When silicon impurity atoms dissolved in AuAl2 [Fm-3m] (rich limits set by the pure elements or spontaneous vacancies, ignoring other compounds) is calculated with RPBE on r2SCAN geometries (remark: the same calculation in r2SCAN missed its lab check), the equilibrium activation energy for diffusion by the Al vacancy mechanism, relative to its most stable site (Au-rich limit) is 1.68 eV and the equilibrium activation energy Q for diffusion via Al vacancies in the Al-rich limit, measured from its lowest-energy site is 2.99 eV.

We ran DFT (r2SCAN) on dissolved Cu in RhAl [Pm-3m] (rich limits set by the pure elements or spontaneous vacancies, ignoring other compounds) (remark: this method missed its lab check) and found that its equilibrium activation energy for diffusion by the Al vacancy mechanism, relative to its most stable site (Rh-rich limit) is 2.52 eV and its equilibrium activation energy Q for diffusion via Al vacancies in the Al-rich limit, measured from its lowest-energy site is 5.23 eV.

We ran optB86b-vdW on r2SCAN geometries on scandium impurity atoms dissolved in NbAl3 [I4/mmm] (rich limits set by the pure elements or spontaneous vacancies, ignoring other compounds) (remark: the same calculation in r2SCAN missed its lab check) and found that its equilibrium activation energy for diffusion by the Al vacancy mechanism, relative to its most stable site (Nb-rich limit) is 2.76 eV and its equilibrium activation energy Q for diffusion via Al vacancies in the Al-rich limit, measured from its lowest-energy site is 5.10 eV.